Computed values

RPBE run on Al substituting for Ru at the coincidence interface of RuAl(110) with Ti-terminated TiN(111), one antisite atom per 1.64 nm², matched at 13:21 surface cells, rotated by 11.3°, TiN strained by 1.7% and -1.2% (remark: the same calculation in r2SCAN missed its lab check; an idealized interface, with no sites tried inside the TiN; the conductor would break within itself first) finished: Rice–Wang ΔW_sep per antisite atom, antisite on the RuAl fracture surface (negative = embrittling) = -0.87 eV
RPBE run on Si substituting for Ti at the coincidence interface of C54 TiSi2(001) with bcc Ta(110), one antisite atom per 1.18 nm², matched at 6:15 surface cells, rotated by 10.7°, Ta strained by 1.6% and 0.2%, with a the shortest axis and c the longest (remark: the same calculation in r2SCAN missed its lab check; an idealized interface, with no sites tried inside the Ta; the conductor would break within itself first) finished: Rice–Wang ΔW_sep per antisite atom, antisite on the TiSi₂ fracture surface (negative = embrittling) = -0.28 eV
DFT (PBEsol) run on W-site Si at the commensurate tetragonal WSi₂(110)/TiN(111) heterointerface, N-terminated on the TiN side, one antisite atom per 0.71 nm², matched at 4:9 surface cells, rotated by 0.2°, TiN strained by 1.2% and 0.4% (remark: the same calculation in r2SCAN missed its lab check; an idealized interface, with no sites tried inside the TiN) finished: Rice–Wang ΔW_sep per antisite atom, antisite on the WSi₂ fracture surface (negative = embrittling) = -2.27 eV
DFT (PBEsol) run on Ni substituting for Al at the coincidence interface of NiAl(110) with bcc Ta(110), one antisite atom per 0.70 nm², matched at 2:3 surface cells, rotated by 0°, Ta strained by 0.1% and 0.1% (remark: the same calculation in r2SCAN missed its lab check; an idealized interface, with no sites tried inside the Ta; the conductor would break within itself first) finished: Rice–Wang ΔW_sep per antisite atom, antisite on the NiAl fracture surface (negative = embrittling) = 0.36 eV
DFT (PBEsol) run on Ti substituting for Si at the coincidence interface of C54 TiSi2(001) with Ta-terminated WC-type TaN(0001), one antisite atom per 1.38 nm², matched at 7:19 surface cells, rotated by 4.2°, TaN strained by -1.2% and -1.8%, with a the shortest axis and c the longest (remark: the same calculation in r2SCAN missed its lab check; an idealized interface, with no sites tried inside the TaN; the conductor would break within itself first) finished: Rice–Wang ΔW_sep per antisite atom, antisite on the TaN fracture surface (negative = embrittling) = 0.87 eV
RPBE run on Al substituting for Rh at the Σ3 (112)[1-10] symmetric tilt grain boundary in CsCl-type RhAl, one antisite atom per 0.87 nm² (remark: not checked against measurements) finished: ΔW_sep per antisite atom (Rice-Wang, negative for embrittlement), antisite atom in its lowest-energy site on either fracture surface = -1.26 eV
RPBE run on scandium substituting for aluminum at the Σ3 (112)[11̄0] symmetric tilt grain boundary in L1_2 Al₃Sc, one antisite atom per 1.64 nm² (remark: not checked against measurements; the cut leaves faces that lie above the crystal's plain ones) finished: ΔW_sep per antisite atom (Rice-Wang, negative for embrittlement), antisite atom in its lowest-energy site on either fracture surface = -0.08 eV
DFT (PBEsol) run on Mo substituting for Si at the coincidence interface of tetragonal MoSi2(110) with Ru(0001), one antisite atom per 1.24 nm², matched at 7:19 surface cells, rotated by 4.2°, Ru strained by 1.6% and 1.3% (remark: the same calculation in r2SCAN missed its lab check; an idealized interface, with no sites tried inside the Ru; the conductor would break within itself first) finished: Rice–Wang ΔW_sep per antisite atom, antisite on the Ru fracture surface (negative = embrittling) = 1.66 eV
DFT (PBEsol) run on Si substituting for Ni at the Σ5 (310)[001] symmetric tilt grain boundary in fluorite NiSi2, one antisite atom per 0.92 nm² (remark: not checked against measurements; the fracture surfaces are metastable; the cut leaves faces that lie above the crystal's plain ones) finished: Rice-Wang change in work of separation per antisite atom, with the antisite atom left at its as-cleaved site (negative = embrittling) = -0.69 eV
RPBE run on Ti occupying an interfacial Si site in the coherent C54 TiSi₂(001)/O-terminated α-quartz SiO₂(0001) heterostructure, one antisite atom per 0.59 nm², matched at 1:1 surface cells, rotated by 0.1°, SiO2 strained by -2.9% and -3.4%, with a the shortest axis and c the longest (remark: the same calculation in r2SCAN missed its lab check; an idealized interface, with no sites tried inside the SiO2; the conductor would break within itself first; the fracture surfaces are metastable; the bare oxygen-rich face may have a lower form) finished: Rice–Wang ΔW_sep per antisite atom, antisite on the TiSi₂ fracture surface (negative = embrittling) = 0.91 eV
DFT (PBEsol) run on Si substituting for Co at the coincidence interface of B20 CoSi(001) with TiN(001), one antisite atom per 0.77 nm², matched at 4:9 surface cells, rotated by 0°, TiN strained by -2.4% and -2.4% (remark: the same calculation in r2SCAN missed its lab check; an idealized interface, with no sites tried inside the TiN; the interface was relaxed in a higher electronic state) finished: Rice–Wang ΔW_sep per antisite atom, antisite on the TiN fracture surface (negative = embrittling) = 0.84 eV
DFT (PBEsol) run on Si replacing Co at the Σ11 (113)[11̄0] STGB in fluorite-structure CoSi₂, one antisite atom per 0.94 nm² (remark: not checked against measurements; the fracture surfaces are metastable) finished: ΔW_sep per antisite atom (Rice-Wang, negative for embrittlement), antisite atom in its lowest-energy site on either fracture surface = -1.88 eV
RPBE run on Si substituting for Ni at the (110) twin boundary in MnP-type NiSi, one antisite atom per 0.68 nm² (remark: not checked against measurements; the fracture surfaces are metastable) finished: ΔW_sep per antisite atom (Rice-Wang, negative for embrittlement), antisite atom in its lowest-energy site on either fracture surface = -1.59 eV
DFT (PBEsol) run on Co substituting for Si at the coincidence interface of Si-terminated CoSi2(111) with N-terminated wurtzite AlN(000-1), one antisite atom per 1.10 nm², matched at 9:13 surface cells, rotated by 13.9°, AlN strained by 0.7% and 0.7% (remark: the same calculation in r2SCAN missed its lab check; an idealized interface, with no sites tried inside the AlN; the conductor would break within itself first) finished: Rice–Wang ΔW_sep per antisite atom, antisite on the CoSi₂ fracture surface (negative = embrittling) = -0.65 eV
RPBE run on Co on the Si site at the Si-terminated CoSi₂(111)/Si-terminated 3C-SiC(111) coincidence interface, one antisite atom per 1.10 nm², matched at 9:13 surface cells, rotated by 13.9°, SiC strained by 1.5% and 1.5% (remark: the same calculation in r2SCAN missed its lab check; an idealized interface, with no sites tried inside the SiC) finished: Rice–Wang ΔW_sep per antisite atom, antisite on the CoSi₂ fracture surface (negative = embrittling) = -0.94 eV
DFT (PBEsol) run on Mo substituting for Si at the (103)[010] symmetric tilt grain boundary in C11b MoSi2, one antisite atom per 0.99 nm² (remark: not checked against measurements) finished: ΔW_sep per antisite atom (Rice-Wang, negative for embrittlement), antisite atom in its lowest-energy site on either fracture surface = -0.72 eV
RPBE run on Al at the Cu site of the metastable Σ5 (310)[001] symmetric tilt boundary in θ-phase CuAl₂, one antisite atom per 0.91 nm² (remark: not checked against measurements) finished: ΔW_sep per antisite atom (Rice-Wang, negative for embrittlement), antisite atom in its lowest-energy site on either fracture surface = -0.51 eV
r2SCAN meta-GGA run on Si substituting for Ni at the coincidence interface of Si-terminated NiSi2(111) with Ta-terminated WC-type TaN(0001), one antisite atom per 0.88 nm², matched at 7:12 surface cells, rotated by 10.9°, TaN strained by -1% and -1% (remark: this method missed its lab check; an idealized interface, with no sites tried inside the TaN; the host has moments that may be an artifact; the conductor would break within itself first) finished: Rice–Wang ΔW_sep per antisite atom, antisite on the NiSi₂ fracture surface (negative = embrittling) = 0.04 eV, change in the work of separation per unit area, antisite atom on the NiSi₂ fracture surface = 0.01 J/m2
DFT (PBEsol) run on Ni_Al at the Σ5 (310)[001] STGB of CsCl-type NiAl, one antisite atom per 0.78 nm² (remark: not checked against measurements) finished: ΔW_sep per antisite atom (Rice-Wang, negative for embrittlement), antisite atom in its lowest-energy site on either fracture surface = 0.51 eV
r2SCAN meta-GGA run on Co substituting for Si at the coincidence interface of B20 CoSi(001) with Ti(0001), one antisite atom per 1.15 nm², matched at 6:15 surface cells, rotated by 0°, Ti strained by 3.4% and -0.5% (remark: this method missed its lab check; an idealized interface, with no sites tried inside the Ti; the partner has distorted; a lower structure may exist; the host has moments that may be an artifact; the interface was relaxed in a higher electronic state; the conductor would break within itself first) finished: Rice–Wang ΔW_sep per antisite atom, antisite on the Ti fracture surface (negative = embrittling) = 1.75 eV, change in the work of separation per area (antisite atom on the Ti fracture surface) = 0.24 J/m²
RPBE+D4 run on Cu substituting for Al at the coincidence interface of Al-terminated θ-CuAl2(001) with two sheets of graphene, one antisite atom per 1.08 nm², matched at 3:20 surface cells, rotated by 15°, graphene strained by 3.5% and -0.4% (remark: the same calculation in r2SCAN missed its lab check; an idealized interface, with no sites tried inside the graphene) finished: Rice–Wang ΔW_sep per antisite atom, antisite on the CuAl₂ fracture surface (negative = embrittling) = -0.06 eV
RPBE run on Si substituting for Ti at the coincidence interface of C54 TiSi2(001) with Ti-terminated TiN(111), one antisite atom per 1.38 nm², matched at 7:19 surface cells, rotated by 4.2°, TiN strained by -3.1% and -3.6%, with a the shortest axis and c the longest (remark: the same calculation in r2SCAN missed its lab check; an idealized interface, with no sites tried inside the TiN; the host has moments that may be an artifact; the interface was relaxed in a higher electronic state; the conductor would break within itself first) finished: Rice–Wang ΔW_sep per antisite atom, antisite on the TiN fracture surface (negative = embrittling) = -0.29 eV
r2SCAN meta-GGA run on Ni substituting for Si at the coincidence interface of Si-terminated NiSi2(111) with Si-terminated 3C-SiC(111), one antisite atom per 1.13 nm², matched at 9:13 surface cells, rotated by 13.9°, SiC strained by 2.9% and 2.9% (remark: this method missed its lab check; an idealized interface, with no sites tried inside the SiC; the conductor would break within itself first) finished: Rice–Wang ΔW_sep per antisite atom, antisite on the NiSi₂ fracture surface (negative = embrittling) = -0.20 eV, change in the work of separation per unit area, antisite atom on the NiSi₂ fracture surface = -0.03 J/m2
DFT (PBEsol) run on Mo-site Si at the commensurate tetragonal MoSi₂(110)/TiN(111) heterointerface, N-terminated on the TiN side, one antisite atom per 0.71 nm², matched at 4:9 surface cells, rotated by 0.1°, TiN strained by 0.9% and 0.6% (remark: the same calculation in r2SCAN missed its lab check; an idealized interface, with no sites tried inside the TiN; the fracture surfaces are metastable) finished: Rice–Wang ΔW_sep per antisite atom, antisite on the TiN fracture surface (negative = embrittling) = -2.84 eV
RPBE run on Si_Mo substitutional defect at the coincidence-site interface of tetragonal-phase MoSi₂(110) and N-terminated WC-structured TaN(0001), one antisite atom per 0.71 nm², matched at 4:9 surface cells, rotated by 0.1°, TaN strained by 2.8% and 2.5% (remark: the same calculation in r2SCAN missed its lab check; an idealized interface, with no sites tried inside the TaN; the fracture surfaces are metastable) finished: Rice–Wang ΔW_sep per antisite atom, antisite on the MoSi₂ fracture surface (negative = embrittling) = -1.57 eV